GaIn₂Te₃ (Immm) was studied in DFT (PBE), where its density of states N(E) averaged over approximately EF ± 0.2 eV equals 0.443 states/eV per atom.
Na₂Zn (I4/mcm) was studied in DFT (PBE), where its density of states N(E) averaged over approximately EF ± 0.2 eV equals 0.431 states/eV per atom.
The (110) surface of Cr (Im-3m) (4.0 Å film) was studied in DFT (PBE) (remark: doubtful), where its density of states N(E) averaged over approximately EF ± 0.2 eV equals 1.292 states/eV per atom.
Within DFT (PBEsol), AlAuGa (112̄0) (R3̄m) (6.4-Å-thick slab) (remark: doubtful) is found to have a density of states N(E) averaged over approximately EF ± 0.2 eV of 0.423 states/eV per atom.
Within DFT-LDA, the (100) surface of theta-Al2Cu (I4/mcm) (8.9 Å film) is found to have a density of states N(E) averaged over approximately EF ± 0.2 eV of 0.409 states/eV per atom.
The (010) surface of Rh2Cu3Al5 (Cm) (4.1 Å film) was studied in r2SCAN meta-GGA, where its density of states N(E) averaged over approximately EF ± 0.2 eV equals 0.470 states/eV per atom.
CGe₃ (112̄0) (R3m) (5.5-Å-thick slab) was studied in DFT (PBEsol), where its density of states N(E) averaged over approximately EF ± 0.2 eV equals 0.463 states/eV per atom.
The (010) surface of CoFe (Cmmm) (8.1 Å film) was studied in DFT (PBE), where its density of states N(E) averaged over approximately EF ± 0.2 eV equals 0.896 states/eV per atom, its spin polarization ratio near the Fermi energy equals -69.13 % and its max. atomic spin moment ms equals 2.854 μB.
A slab model of the (001) surface of scandium monoselenide (thickness of about 8 Å, with substitution of the outermost Sc by In) was studied in DFT (PBE), where its density of states N(E) averaged over approximately EF ± 0.2 eV equals 0.812 states/eV per atom.
Within DFT (PBEsol), L10 FeNi (110) (P4/mmm) (10.5-Å-thick slab) is found to have a density of states N(E) averaged over approximately EF ± 0.2 eV of 0.861 states/eV per atom and a max. atomic spin moment ms of 2.913 μB.
Within DFT (PBE), the (010) surface of Ru2PAs (Pmc21) (6.5 Å film) is found to have a density of states N(E) averaged over approximately EF ± 0.2 eV of 0.609 states/eV per atom.
Within DFT-LDA, the (110) surface of Co (Fm-3m) (5.0 Å film) is found to have a density of states N(E) averaged over approximately EF ± 0.2 eV of 1.147 states/eV per atom, a spin polarization ratio near the Fermi energy of -65.76 % and a max. atomic spin moment ms of 1.788 μB.